GGA-PBEsol gives La2Mn4AlGa3C2 [I4mm, No. 107] an energy of mixing from LaMn2Al2C and LaMn2Ga2C in the P4/mmm structure of -0.191 meV/atom, a Poisson's ratio (Hill average) of 0.210, a longitudinal speed of sound in a polycrystal of 6.266 km/s, a transverse speed of sound in a polycrystal of 3.795 km/s and an elastic Debye temperature of 512.0 K.